DFT results

Task: estimate the PBEsol+DMFT result for a platinum substitutional on copper in Cu4 Pd1 Sb1 in F-43m, no. 216 (1 in 16).
Answer: highest long-lived on-site d-electron moment in the paramagnetic (PM) phase 0.020 Bohr magnetons and highest instantaneous on-site magnetic moment of the d electrons 0.628 Bohr magnetons

Task: estimate the PBEsol+DMFT result for A15 V3Pd.
Answer: highest long-lived on-site d-electron moment in the paramagnetic (PM) phase 0.406 Bohr magnetons and highest instantaneous on-site magnetic moment of the d electrons 1.967 Bohr magnetons

Q: What does PBEsol+DMFT give for the (110) surface of HfCrRuAl in F-43m (11.0 Å film)?
A: The highest long-lived on-site d-electron moment in the paramagnetic (PM) phase is 3.715 Bohr magnetons and the highest instantaneous on-site magnetic moment of the d electrons is 3.908 Bohr magnetons.

Q: What does PBEsol+DMFT give for a thin film exposing the (100) face of Co2 Sn1 Zr2 (about 11 Å thick (on the ordered crystal's own axes))?
A: The highest long-lived on-site d-electron moment in the paramagnetic (PM) phase is 0.268 Bohr magnetons, the highest instantaneous on-site magnetic moment of the d electrons is 1.448 Bohr magnetons and the quasi-particle mass in units of the bare band mass is 1.260.

Task: estimate the PBEsol+DMFT result for Fe1 P2 Ru1 in Pmc2_1, no. 26.
Answer: highest long-lived on-site d-electron moment in the paramagnetic (PM) phase 0.214 Bohr magnetons and highest instantaneous on-site magnetic moment of the d electrons 1.618 Bohr magnetons

Task: estimate the PBEsol+DMFT result for a (11-20) film of VO (about 9 Å thick).
Answer: highest long-lived on-site d-electron moment in the paramagnetic (PM) phase 0.817 Bohr magnetons, highest instantaneous on-site magnetic moment of the d electrons 1.956 Bohr magnetons and quasi-particle mass in units of the bare band mass 1.950

Q: What does PBEsol+DMFT give for a nickel substitutional on platinum in Pt2 Ta5 V1 in P-4m2, no. 115 (1 in 8)?
A: The highest long-lived on-site d-electron moment in the paramagnetic (PM) phase is 0.649 Bohr magnetons and the highest instantaneous on-site magnetic moment of the d electrons is 1.968 Bohr magnetons.

Task: estimate the PBEsol+DMFT result for the (001) surface plane of Au6 Cr1 Pd2 in C2/m, no. 12 (6.1 Å film) (remark: not the ground state).
Answer: highest long-lived on-site d-electron moment in the paramagnetic (PM) phase 4.436 Bohr magnetons and highest instantaneous on-site magnetic moment of the d electrons 4.505 Bohr magnetons

Q: What does PBEsol+DMFT give for Co1 Ge1 Mg1 in P4/nmm, no. 129?
A: The highest long-lived on-site d-electron moment in the paramagnetic (PM) phase is 0.159 Bohr magnetons, the highest instantaneous on-site magnetic moment of the d electrons is 1.371 Bohr magnetons and the quasi-particle mass in units of the bare band mass is 1.289.

Task: estimate the PBEsol+DMFT result for Li substituting for Fe in rhombohedral BiFeO3 in R3c (1 in 8).
Answer: highest long-lived on-site d-electron moment in the paramagnetic (PM) phase 4.675 Bohr magnetons and highest instantaneous on-site magnetic moment of the d electrons 4.704 Bohr magnetons

Task: estimate the PBEsol+DMFT result for a thin film exposing the (110) face of Mn1 Rh1 Te1 (about 11 Å thick (on the ordered crystal's own axes), with Fe for the outermost Mn).
Answer: highest long-lived on-site d-electron moment in the paramagnetic (PM) phase 3.994 Bohr magnetons and highest instantaneous on-site magnetic moment of the d electrons 4.082 Bohr magnetons

Task: estimate the PBEsol+DMFT result for the (110) surface of CoNi2Zn in P4/mmm (7.1 Å film).
Answer: highest long-lived on-site d-electron moment in the paramagnetic (PM) phase 1.704 Bohr magnetons and highest instantaneous on-site magnetic moment of the d electrons 1.891 Bohr magnetons

Q: What does PBEsol+DMFT give for a thin film exposing the (100) face of Fe1 Sc1 Si1 (about 10 Å thick (on the ordered crystal's own axes))?
A: The highest long-lived on-site d-electron moment in the paramagnetic (PM) phase is 1.209 Bohr magnetons, the highest instantaneous on-site magnetic moment of the d electrons is 1.980 Bohr magnetons and the quasi-particle mass in units of the bare band mass is 1.655.

Q: What does PBEsol+DMFT give for a boron substitutional on nitrogen (next to 2 Hf, 2 Ti and 2 V) in Hf2 N6 Ti3 V1 in Pm, no. 6 (1 in 12)?
A: The highest long-lived on-site d-electron moment in the paramagnetic (PM) phase is 0.938 Bohr magnetons and the highest instantaneous on-site magnetic moment of the d electrons is 1.992 Bohr magnetons.

Task: estimate the PBEsol+DMFT result for the (100) surface plane of K2 Pd1 S2 in Immm, no. 71 (9.0 Å film).
Answer: highest long-lived on-site d-electron moment in the paramagnetic (PM) phase 0.097 Bohr magnetons, highest instantaneous on-site magnetic moment of the d electrons 0.760 Bohr magnetons and quasi-particle mass in units of the bare band mass 1.072

Q: What does PBEsol+DMFT give for the (11-20) surface of InCrO2 in R-3m (7.5 Å film)?
A: The highest long-lived on-site d-electron moment in the paramagnetic (PM) phase is 2.925 Bohr magnetons and the highest instantaneous on-site magnetic moment of the d electrons is 3.074 Bohr magnetons.

Q: What does PBEsol+DMFT give for a chlorine substitutional on oxygen (next to 2 Ir and 1 Ru) in Ir1 O4 Ru1 in Cmmm, no. 65 (1 in 16)?
A: The highest long-lived on-site d-electron moment in the paramagnetic (PM) phase is 0.528 Bohr magnetons and the highest instantaneous on-site magnetic moment of the d electrons is 1.587 Bohr magnetons.

Q: What does PBEsol+DMFT give for Au1 Fe2 Pd5 in Pbam, no. 55?
A: The highest long-lived on-site d-electron moment in the paramagnetic (PM) phase is 3.019 Bohr magnetons and the highest instantaneous on-site magnetic moment of the d electrons is 3.119 Bohr magnetons.

Q: What does PBEsol+DMFT give for a neutral gold vacancy (site 2 of 2) in Au2 Ga1 Mn1 in Pmmm, no. 47 (32-atom cell)?
A: The highest long-lived on-site d-electron moment in the paramagnetic (PM) phase is 3.788 Bohr magnetons and the highest instantaneous on-site magnetic moment of the d electrons is 3.881 Bohr magnetons.

Q: What does PBEsol+DMFT give for a cobalt substitutional on copper (9-fold site) in Cu8 Ni4 Sr1 in I4/mmm, no. 139 (12.5% Co)?
A: The highest long-lived on-site d-electron moment in the paramagnetic (PM) phase is 1.375 Bohr magnetons and the highest instantaneous on-site magnetic moment of the d electrons is 1.733 Bohr magnetons.

Q: What does PBEsol+DMFT give for neutral hydrogen in an interstitial position in Br5 K2 Ni1 in I4mm, no. 107 (32-atom cell)?
A: The highest long-lived on-site d-electron moment in the paramagnetic (PM) phase is 1.605 Bohr magnetons and the highest instantaneous on-site magnetic moment of the d electrons is 1.722 Bohr magnetons.

Q: What does PBEsol+DMFT give for ZrTi2WC4 in C2/m?
A: The highest long-lived on-site d-electron moment in the paramagnetic (PM) phase is 0.000 Bohr magnetons, the highest instantaneous on-site magnetic moment of the d electrons is 1.497 Bohr magnetons and the quasi-particle mass in units of the bare band mass is 1.033.

Task: estimate the PBEsol+DMFT result for Ni1 O2 V1 Zr6 in Amm2, no. 38.
Answer: highest long-lived on-site d-electron moment in the paramagnetic (PM) phase 1.016 Bohr magnetons, highest instantaneous on-site magnetic moment of the d electrons 2.147 Bohr magnetons and quasi-particle mass in units of the bare band mass 1.399

Task: estimate the PBEsol+DMFT result for the (0001) surface plane of Al4 Ni1 Rh2 in R-3m, no. 166 (6.7 Å film).
Answer: highest long-lived on-site d-electron moment in the paramagnetic (PM) phase 0.036 Bohr magnetons, highest instantaneous on-site magnetic moment of the d electrons 1.082 Bohr magnetons and quasi-particle mass in units of the bare band mass 1.054

Q: What does PBEsol+DMFT give for Co1 Ir3 in Pm-3m, no. 221?
A: The highest long-lived on-site d-electron moment in the paramagnetic (PM) phase is 0.406 Bohr magnetons, the highest instantaneous on-site magnetic moment of the d electrons is 1.537 Bohr magnetons and the quasi-particle mass in units of the bare band mass is 1.219.

Q: What does PBEsol+DMFT give for the (100) surface plane of Cu4 Ni4 Pt1 in I4/mmm, no. 139 (3.8 Å film)?
A: The highest long-lived on-site d-electron moment in the paramagnetic (PM) phase is 0.649 Bohr magnetons, the highest instantaneous on-site magnetic moment of the d electrons is 1.025 Bohr magnetons and the quasi-particle mass in units of the bare band mass is 3.798.

Q: What does PBEsol+DMFT give for Pd5 V3 in Cmmm, no. 65?
A: The highest long-lived on-site d-electron moment in the paramagnetic (PM) phase is 0.961 Bohr magnetons and the highest instantaneous on-site magnetic moment of the d electrons is 2.206 Bohr magnetons.

Q: What does PBEsol+DMFT give for a phosphorus substitutional on carbon in C2 Si1 Ti1 in P-4m2, no. 115 (12.5% P)?
A: The highest long-lived on-site d-electron moment in the paramagnetic (PM) phase is 0.100 Bohr magnetons and the highest instantaneous on-site magnetic moment of the d electrons is 1.468 Bohr magnetons.

Task: estimate the PBEsol+DMFT result for an iron substitutional on cadmium in CdSiP2 chalcopyrite (1 in 10).
Answer: highest long-lived on-site d-electron moment in the paramagnetic (PM) phase 3.782 Bohr magnetons and highest instantaneous on-site magnetic moment of the d electrons 3.827 Bohr magnetons

Q: What does PBEsol+DMFT give for the (100) surface plane of Gd1 Ni1 O3 in Pnma, no. 62 (5.5 Å film)?
A: The highest long-lived on-site d-electron moment in the paramagnetic (PM) phase is 0.965 Bohr magnetons and the highest instantaneous on-site magnetic moment of the d electrons is 1.351 Bohr magnetons.

Task: estimate the PBEsol+DMFT result for the (010) surface plane of Hf1 Mn6 Ta5 in Cmmm, no. 65 (6.5 Å film).
Answer: highest long-lived on-site d-electron moment in the paramagnetic (PM) phase 1.015 Bohr magnetons, highest instantaneous on-site magnetic moment of the d electrons 2.213 Bohr magnetons and quasi-particle mass in units of the bare band mass 1.808

Task: estimate the PBEsol+DMFT result for Cr2GaN MAX phase.
Answer: highest long-lived on-site d-electron moment in the paramagnetic (PM) phase 0.801 Bohr magnetons and highest instantaneous on-site magnetic moment of the d electrons 2.150 Bohr magnetons